DFT results

MgHf2Ni9 (P4/mmm), +2.4% biaxial strain in the (001) plane, other dimensions held; BEEF-vdW; magnetic moment: 0.07 μB per atom
TmCsO2 (R-3m), on the lattice of RbTmO2; r2SCAN; magnetic moment: 0.50 μB per atom
D019 GaFe3, +3% biaxial strain in the (0001) plane, other dimensions held; AM05; magnetic moment: 1.67 μB per atom
Ga2Co4VMg (P4/mmm); vdW-DF-cx; magnetic moment: 0.13 μB per atom
FeNi2Pd4Co (P4mm); HSE06; magnetic moment: 1.11 μB per atom
ZnRu (Pm-3m); r2SCAN (remark: doubtful); magnetic moment: 0.58 μB per atom
ordered TiReS1.5Te2.5 (P3m1); rVV10 (remark: doubtful); magnetic moment: 0.05 μB per atom
IrSi4O10 (P4/ncc), on the lattice of CoSi4O10; r²SCAN+D3(BJ); magnetic moment: 0.20 μB per atom
AlCrF6 (P4/mmm), P4/mmm order with 33% unlike pairs; HISS; magnetic moment: 0.38 μB per atom
ZnIrCrTi (F-43m), -1% uniaxial strain along [001]; r²SCAN-L; magnetic moment: 0.75 μB per atom
α-TiCl3 (R-3), on the lattice of VCl3; r²SCAN+rVV10; magnetic moment: 0.25 μB per atom
CuC4N6 (P42/mnm); PBEsol; magnetic moment: 0.09 μB per atom
CrTa2HfC4 (C2/m); PBEsol; magnetic moment: 0.24 μB per atom
Ni7InO12 (Im-3); r2SCAN; magnetic moment: 0.33 μB per atom
PdNiCo2 (P21/m), on the lattice of Co2NiCu; r2SCAN; magnetic moment: 1.15 μB per atom
V2KS2O (P4/mmm), +0.8% biaxial strain in the (001) plane; HSE06; magnetic moment: 0.00 μB per atom